According to PBEsol ΔSCF on r²SCAN geometries, the F_{O}–Hf_{Si} pair in low quartz (O2Si) (charge -1, atom: F with 1 Hf at 1.97 Å and 1 O at 2.54 Å, part of the defect) (remark: such values missed their lab check, which had only other elements) has a F 1s binding energy minus that of fluorine substituting for oxygen in charge state +1 of -7.21 eV.